Crystal	Space group	Case	Functional	Remark	Lowest optical phonon frequency at Γ (imaginary shown as negative) [cm-1]
monoclinic SiSn	C2/c	+1% biaxial strain in the (001) plane	GGA-PBE	-	57.46
molybdenum disulphide	-	2D sheet, +1.6% uniaxial strain in its plane, at right angles to a shortest lattice vector	GGA-PBEsol	-	283.0
zinc-blende GaAs	F-43m	-2.4% biaxial strain in the (001) plane, other dimensions held	Tersoff (force field)	-	369.9
rhombohedral arsenic(III) sulfide	R-3m	-	PBE+D3(BJ)	-	73.79
hafnium disulfide	-	2D sheet	r2SCAN meta-GGA	-	156.5
tetragonal Ga₂AlP₃	I-4m2	+0.75% biaxial strain in the (001) plane	MACE-MPA-0 (machine-learned potential)	-	91.78
Li4MoCo3P4	Amm2	-	MACE-MPA-0 (machine-learned potential)	-	90.22
monoclinic Ge₃Si₃N₈	C2	-	PET-OMat-S+D3(BJ) (machine-learned potential)	-	180.4
tetragonal Ba₂ScTaO₆	P4/mmm	-	PET-OMat-S (machine-learned potential)	-	-112.1
orthorhombic In₃GaSbAs₃	Pmm2	-	MACE-MPA-0 (machine-learned potential)	-	46.73
trigonal MgZnO₂	P3m1	-1% biaxial strain in the (0001) plane	PBEsol+D3	-	100.7
NaBi	P4/mmm	at 1.5 GPa	r2SCAN meta-GGA	-	116.7
tin diselenide	-	2D sheet, +3% biaxial strain in its plane	SCAN	doubtful: the differences between the cells may be largely numerical noise or rounding	116.9
tetragonal magnesium hydride	P4₂/mnm	at 16 GPa	GGA-PBEsol	-	-376.1
arsenic tritelluride	-	2D sheet, +1.5% uniaxial strain along a shortest lattice vector	PET-MAD-S 1.6+D3(BJ) (machine-learned potential)	-	25.24
rhombohedral In₅P₂As₂Sb	R3m	-	MACE-MPA-0+D3(BJ) (machine-learned potential)	-	25.27
tetragonal GaBP₂	P-4m2	on the lattice of AlBP2	GGA-PBEsol	-	165.1
NiAs-type manganese selenide	-	-	PET-OMat-S (machine-learned potential)	-	127.5
Cu2O	Pn-3m	+3% uniaxial strain along [111]	GGA-PBEsol	-	55.95
ruthenium	-	-3.6% biaxial strain in the (11-20) plane, other dimensions held	GFN1-xTB (tight binding)	-	189.9
cubic GeSn₇	P-43m	-	GFN1-xTB (tight binding)	-	14.30
orthorhombic GeSiO₄	Cmmm	+2% uniaxial strain along [001], other dimensions held	GGA-PBEsol	-	186.7
trigonal Cd₆S₃SeTe₂	P3m1	-	PET-OMat-S (machine-learned potential)	-	15.05
Al4AsP3	P-43m	+1.5% biaxial strain in the (111) plane, other dimensions held	GGA-PBE	-	124.8
orthorhombic IrCo₂Si₆	Immm	-	PET-OMat-S (machine-learned potential)	-	109.2
CdHgPBr	Pmm2	+1% uniaxial strain along [010]	GGA-PBEsol	-	51.37
rhombohedral InAlPAs	R3m	-	GGA-PBEsol	-	66.09
rock-salt ZrN	Fm-3m	+2.4% biaxial strain in the (001) plane	GGA-PBEsol	-	435.4
trigonal CdZnS₂	P3m1	on the lattice of CdZnSe2	GGA-PBEsol	-	61.79
PbZnSe2	R-3m	-3.6% biaxial strain in the (0001) plane	revPBE+D3(BJ)	doubtful: the pseudopotential, basis or grid may have caused an error	-103.3
rhombohedral BaHfAsBi	R3m	-	PET-MAD-S 1.6 (machine-learned potential)	-	79.97
tetragonal MnFePd₃Ni₃	P-4m2	-	SevenNet-0 (machine-learned potential)	-	14.82